DFT results

| Crystal | Space group | System | Functional | Result |
|---|---|---|---|---|
| CdAg₂SiTe₃S | No. 8 | - | r2SCAN+rVV10 | mean atomic volume 28.4 Å3/atom |
| SmIrSb | Pnma | gap: HSE06, wavelength: 193, period: 100, width: 30, height: 150 | r2SCAN+rVV10, with independent particles | n (film, λ = 193 nm) 2.14; imaginary part of the film's refractive index at 193 nm 2.04 |